hydroxylated monoclinic ZrO2(-111) surface (4.5 bridging OH/nm²), intact adsorbed BuNH2, 0.75 nm⁻² coverage by r2SCAN on r2SCAN+rVV10 geometries (remark: a bond of the surface opens) → ΔE_vac (adsorbate-covered minus adsorbate-free surface) -0.30 eV